Formula & Case & Theory & Remark & Result \\
\hline
COOH(ads) on Ir(111) with an initial acetylacetonate coverage of 1.9 per nm² & 1.61 nm² cell, acac: acetylacetonate & rev-vdW-DF2 & this method missed its lab check on clean surfaces & formation energy (against H2O(g), CH4(g) and H2(g)) 0.81 eV \\
Rh(cyclo[CCHCHCHCH]) adsorbed on Rh(100) & - & RPBE//rev-vdW-DF2 & the same calculation in rev-vdW-DF2 missed its lab check; an adsorbate's ring lies on the surface, and has nearly left its metal & formation energy (against Rh(s), CH4(g) and H2(g)) 6.63 eV \\
interstitial In near the interface of amorphous SiO2 on amorphous InGaZnO4 (model 2) & 0.6 Å into the amorphous SiO2 from interface 1, bonded to 6 O at charge +3, bonded to 6 O at charge +1, Fermi level at the VBM of amorphous InGaZnO4, against tetragonal In & HSE & one site in one model; includes a wider rearrangement of the stack; not converged with the cell's size; a hybrid's energy for a metal is a doubtful reference; not checked against measurements & formation energy (charge +3) -7.01 eV \\
CH$_3$N(CH$_3$)CH$_2$CH$_2$ adsorbed on the Al-terminated Ni$_2$Al$_3$(10$\bar{1}$1) surface & - & r2SCAN+rVV10//rev-vdW-DF2 & the same calculation in rev-vdW-DF2 missed its lab check & formation energy (against CH4(g), NH3(g) and H2(g)) 2.15 eV \\
N vacancy near the interface of SiO2 on Si3N4 (model 2) & 1.2 Å into the amorphous Si3N4 from interface 2, at a site bonded to 3 Si, Fermi level at the VBM of amorphous Si3N4, against N2 molecules & HISS & one site in one model; not checked against measurements & formation energy (charge 0) 5.09 eV; formation energy (charge -1) 6.98 eV \\
O at an interstitial site near the interface between (11$\bar{2}$0)-oriented 4H-SiC and its SiO$_2$ overlayer & 0.6 Å into the amorphous SiO2 from interface 1, bonded to 2 Si at charge +2, bonded to 2 Si at charge -2, Fermi level at the VBM of 4H-SiC, against O2 molecules & r²SCAN & one site in one model; the defect moves or rebonds away from this site; not checked against measurements & formation energy (charge +2) -2.86 eV; formation energy (charge +1) -2.09 eV; formation energy (charge 0) -1.64 eV \\
O vacancy near the interface of monoclinic-phase ZrO$_2$(001) on an amorphous SiO$_2$ layer & 3.5 Å into the amorphous SiO2 from interface 2, at a site bonded to 2 Si, Fermi level at the VBM of monoclinic ZrO2, against O2 molecules & HISS & one site in one model; a nearby site is lower; a lower state of another sort isn't counted; includes a wider rearrangement of the stack; not checked against measurements & formation energy (charge +2) -0.01 eV \\
N_O near the a-Al$_2$O$_3$/a-InGaZnO$_4$ interface & 1.4 Å into the amorphous Al2O3 from interface 2, at a site bonded to 3 Al, Fermi level at the VBM of amorphous InGaZnO4, against N2 molecules and O2 molecules & HSE & one site in one model; not checked against measurements & formation energy (charge +1) 4.63 eV; formation energy (charge 0) 5.45 eV; formation energy (charge -1) 7.62 eV \\
interstitial hydrogen near the interface between amorphous La$_2$O$_3$ and the underlying amorphous SiO$_2$ & 1.8 Å into the amorphous La2O3 from interface 2, bonded to 1 O at charge +1, bonded to 3 La at charge -1, Fermi level at the VBM of amorphous La2O3, against H2 molecules & HISS & one site in one model; includes a wider rearrangement of the stack; not converged with the cell's size; not checked against measurements & formation energy (charge +1) -3.51 eV \\
H on tetragonal WSi$_2$(112), Si-terminated and precovered with 4.8 CH fragments/nm² & 1.24 nm² cell & rev-vdW-DF2 & this method missed its lab check on clean surfaces; the surface itself rearranges & formation energy (against H2(g)) -0.71 eV; change in adsorption energy from the clean surface (positive if weaker) -0.14 eV \\
O vacancy near the interface of HfO$_2$/SiO$_2$ on Si(001) & 2.3 Å into the amorphous SiO2 from interface 3, the second interface of SiO2 with HfO2, at a site bonded to 2 Si, Fermi level at the VBM of Si, against O2 molecules & HISS & one site in one model; not converged with the cell's size; not checked against measurements & formation energy (charge +1) 6.91 eV \\
Ge vacancy near the SiO$_2$/Si$_{0.75}$Ge$_{0.25}$(110) interface (Si$_{0.75}$Ge$_{0.25}$ strained to Si) & 4.8 Å into the Si0.75Ge0.25 from interface 1, at a site bonded to 1 Ge + 3 Si, Fermi level at the VBM of Si0.75Ge0.25, against Ge & r²SCAN & one site in one model; the carrier is trapped on other atoms nearby; not checked against measurements & formation energy (charge -1) 3.61 eV \\
Ni on Si's site near the interface of pseudomorphic Si0.75Ge0.25 on Si(001) & 1.9 Å into the Si from interface 1, at a site bonded to 4 Si, Fermi level at the VBM of Si0.75Ge0.25, against fcc Ni and Si & HSE & one site in one model; a hybrid's energy for a metal is a doubtful reference; not checked against measurements & formation energy (charge +2) 2.42 eV; formation energy (charge +1) 2.08 eV; formation energy (charge 0) 1.91 eV; formation energy (charge -1) 2.30 eV; formation energy (charge -2) 3.06 eV \\
Al(CH3)2ClF adsorbed on Al-terminated D023-ZrAl3(110) & - & optB88-vdW//rev-vdW-DF2 & the same calculation in rev-vdW-DF2 missed its lab check & formation energy (against Al(s), CH4(g), HCl(g), HF(g) and H2(g)) -3.75 eV \\
Mo vacancy (V_Mo) close to the interface between amorphous HfO$_2$ and the underlying monolayer MoS$_2$ & 3.0 Å into the monolayer MoS2 from interface 1, at a site bonded to 6 S, Fermi level at the VBM of monolayer MoS2, against bcc Mo & HISS & one site in one model; the carrier is trapped on other atoms nearby; not converged with the cell's size; a hybrid's energy for a metal is a doubtful reference; not checked against measurements & formation energy (charge -2) 10.28 eV; formation energy (charge -3) 12.47 eV \\
N on O's site near the interface of amorphous Al2O3 on amorphous InGa3Zn2O8 & 1.2 Å into the amorphous Al2O3 from interface 1, at a site bonded to 2 Al + 1 Ga, Fermi level at the VBM of amorphous InGa3Zn2O8, against N2 molecules and O2 molecules & HISS & one site in one model; includes a wider rearrangement of the stack; not converged with the cell's size; an unsure charge correction; not checked against measurements & formation energy (charge +4) -3.21 eV \\
Ga_Al near the a-Al$_2$O$_3$/a-In$_3$GaZn$_2$O$_8$ interface & 5.1 Å into the amorphous Al2O3 from interface 1, at a site bonded to 5 O, Fermi level at the VBM of amorphous In3GaZn2O8, against α-Ga and fcc Al & HSE & one site in one model; a hybrid's energy for a metal is a doubtful reference; not checked against measurements & formation energy (charge 0) 3.02 eV \\
H_O (one H on an O site) in amorphous In-Si-Zn oxide with In:Si:Zn = 3:1:2 & mean over sites, Fermi level at the conduction band minimum, against ½O2 and ½H2 & HISS & a learned potential made the glass; not checked against measurements; some of its traps are shallow in r2SCAN, and may ionise in a larger cell; at some sites another trap is over 1 eV lower & formation energy (charge -1) 4.18 eV \\
N_O near the a-Al$_2$O$_3$/a-InGaZn$_4$O$_7$ interface & 5.2 Å into the amorphous Al2O3 from interface 1, at a site bonded to 3 Al, Fermi level at the VBM of amorphous InGaZn4O7, against N2 molecules and O2 molecules & HSE & one site in one model; not checked against measurements & formation energy (charge +1) 2.85 eV; formation energy (charge 0) 4.96 eV; formation energy (charge -1) 7.00 eV \\
As-for-Ga substitution near the interface of pseudomorphic In$_{0.5}$Ga$_{0.5}$As on InP(001) & 8.1 Å into the In0.5Ga0.5As from interface 1, at a site bonded to 4 As, Fermi level at the VBM of In0.5Ga0.5As, against grey As and α-Ga & HSE & one site in one model; a hybrid's energy for a metal is a doubtful reference; not checked against measurements & formation energy (charge +2) 1.63 eV; formation energy (charge +1) 1.80 eV; formation energy (charge 0) 2.26 eV \\
SiHI$_2$ on Si-terminated CoSi$_2$(111) with 9.0 Cl atoms per nm² preadsorbed & 1.12 nm² cell & optB88-vdW//rev-vdW-DF2 & the same calculation in rev-vdW-DF2 missed its lab check on clean surfaces; may include a further rebuilding of the surface & formation energy (against HI(g), SiH4(g) and H2(g)) -0.28 eV \\
Cl dopant at the O site of amorphous In-Ga-O with cation ratio In:Ga = 1:1 & at an O site originally bonded to Ga at 1.83 Å, In at 2.09 Å, In at 2.10 Å, Fermi level at the conduction band minimum, against ½Cl2 and ½O2 & r²SCAN & a learned potential made the glass; not checked against measurements; one site in one model; includes a lasting rearrangement of the glass & formation energy (charge +1) 1.17 eV \\
Pt(CH3)2Cp adsorbed on Pt(111) & - & r2SCAN+rVV10//rev-vdW-DF2 & the same calculation in rev-vdW-DF2 missed its lab check; an adsorbate's ring lies on the surface, and has nearly left its metal & formation energy (against Pt(s), CH4(g) and H2(g)) 5.98 eV \\
interstitial O near the interface of SiO2 on Si(110) & 1.7 Å into the Si from interface 1, bonded to 2 Si at charge 0, bonded to 2 Si at charge -2, Fermi level at the VBM of Si, against O2 molecules & r²SCAN & one site in one model; the defect moves or rebonds away from this site; not checked against measurements & formation energy (charge 0) -3.40 eV \\